Simulation summary

According to r2SCAN+D3(BJ), the neutral La vacancy (next to 1 As, 2 S and 3 Se) in AsLa<sub>8</sub>S<sub>3</sub>Se<sub>4</sub> (R-3m, no. 166) (supercell size: 32 atoms, reference: pure elements) has a defect formation energy of 2.90 eV.

At the hybrid DFT (HSE06) level, the neutral Li interstitial in AsIn<sub>8</sub>P<sub>7</sub> (Pmmm, no. 47) (supercell size: 32 atoms, reference: pure elements) (remark: doubtful: it includes the strain energy of another functional's geometry) shows a defect formation energy of -0.85 eV.

At the DFT (PBEsol) level, a neutral Ti vacancy in Cs2TiBr5I (I4mm) (36-atom cell, from the pure elements) shows a defect formation energy of 5.89 eV.

According to DFT (PBEsol), a neutral native As interstitial in As<sub>2</sub>In<sub>6</sub>P<sub>3</sub>Sb (Pm, no. 6) (supercell size: 24 atoms, reference: pure elements) has a defect formation energy of 1.92 eV.

At the DFT (r2SCAN) level, a neutral Al vacancy in SrYAl4 (F-43m) (24-atom cell, from the pure elements) shows a defect formation energy of 1.74 eV.

At the hybrid DFT (HSE06) level, a neutral Te-on-Ni antisite in NiTeO4 (P-1) (36-atom cell, from the pure elements) (remark: doubtful: it includes the strain energy of another functional's geometry) shows a defect formation energy of 5.84 eV.

At the SevenNet-0 (machine-learned potential) level, the neutral Au vacancy (site 3 of 5) in AgAlAu<sub>14</sub> (P4/mmm, no. 123) (supercell size: 32 atoms, reference: pure elements) shows a defect formation energy of 0.28 eV.

According to DFT (LDA), a neutral Se vacancy (site 1 of 4) in GaAlTeSe (P3m1) (48-atom cell, from the pure elements) (remark: doubtful: it includes the strain energy of another functional's geometry) has a defect formation energy of 3.25 eV.

According to MACE-MPA-0 (machine-learned potential), the neutral Cs vacancy in CrCsTe<sub>2</sub> (R3m, no. 160) (supercell size: 28 atoms, reference: pure elements) has a defect formation energy of 0.91 eV.

At the AM05 level, a neutral Co interstitial in NbCoGe (F-43m) (48-atom cell, from the pure elements) (remark: doubtful: it includes the strain energy of another functional's geometry) shows a defect formation energy of 1.28 eV.

At the DFT (PBEsol) level, a neutral native O interstitial in perovskite CrO<sub>3</sub>Yb (supercell size: 40 atoms, reference: pure elements) shows a defect formation energy of 2.50 eV.

At the hybrid DFT (HSE06) level, a neutral O vacancy (2-fold site) in K2UO4 (I4/mmm) (35-atom cell, from the pure elements) (remark: doubtful: it includes the strain energy of another functional's geometry) shows a defect formation energy of 4.59 eV.

At the hybrid DFT (HSE06) level, the neutral S vacancy (site 1 of 8) in NbS<sub>8</sub>SnW<sub>2</sub> (P3m1, no. 156) (supercell size: 36 atoms, reference: pure elements) (remark: doubtful: it includes the strain energy of another functional's geometry) shows a defect formation energy of 3.81 eV.

At the DFT (r2SCAN) level, a neutral Co interstitial in YbCoIn5 (P4/mmm) (28-atom cell, from the pure elements) shows a defect formation energy of 1.28 eV.

At the SevenNet-l3i5 (machine-learned potential) level, a neutral La-on-Ca antisite in Ca<sub>2</sub>LaO<sub>6</sub>Ta (R-3, no. 148) (supercell size: 30 atoms, reference: pure elements) shows a defect formation energy of 0.11 eV.

According to optB88-vdW, the neutral La vacancy in LaPd<sub>2</sub>Sc (P4/mmm, no. 123) (supercell size: 32 atoms, reference: pure elements) (remark: doubtful: it includes the strain energy of another functional's geometry) has a defect formation energy of 0.83 eV.

At the MACE-MPA-0 (machine-learned potential) level, the neutral O vacancy (site 6 of 6) in CuMg<sub>2</sub>O<sub>6</sub>Te (P1, no. 1) (supercell size: 30 atoms, reference: pure elements) (remark: doubtful) shows a defect formation energy of 2.49 eV.

According to TM, the neutral Pb vacancy (site 3 of 4) in Cd<sub>3</sub>Pb<sub>4</sub>Se<sub>8</sub>Sn (Pm, no. 6) (supercell size: 32 atoms, reference: pure elements) (remark: doubtful: it includes the strain energy of another functional's geometry) has a defect formation energy of 1.88 eV.

At the DFT (r2SCAN) level, a neutral Mo vacancy (next to 3 Se and 3 Te) in a sheet of ZrMo2Se4Te2 (27-atom cell, from the pure elements) (remark: doubtful: it includes the strain energy of another functional's geometry) shows a defect formation energy of 3.16 eV.

At the DFT (PBEsol) level, a neutral As vacancy (site 2 of 3) in Ga7As3Sb4 (Cm) (42-atom cell, from the pure elements) (remark: doubtful: a label or description may not fit the structure that was computed) shows a defect formation energy of 2.38 eV.

At the DFT (r2SCAN) level, a neutral Zn-on-Mg antisite in MgO<sub>4</sub>SnZn (Imma, no. 74) (supercell size: 28 atoms, reference: pure elements) shows a defect formation energy of 2.64 eV.

According to DFT (PBEsol), the neutral Pd vacancy (site 2 of 4) in Hf<sub>2</sub>Pd<sub>9</sub>Zr (P4/mmm, no. 123) (supercell size: 24 atoms, reference: pure elements) has a defect formation energy of 2.49 eV.

At the r2SCAN+rVV10 level, a neutral As-on-Al antisite (next to 4 As) in In5Al2As6Sb (Cm) (28-atom cell, from the pure elements) (remark: doubtful: it includes the strain energy of another functional's geometry) shows a defect formation energy of 2.40 eV.

According to revTPSS, a neutral Se-on-Po antisite (site 2 of 2) in Cs<sub>3</sub>PoSe (P-6, no. 174) (supercell size: 30 atoms, reference: pure elements) (remark: doubtful: it includes the strain energy of another functional's geometry) has a defect formation energy of -0.40 eV.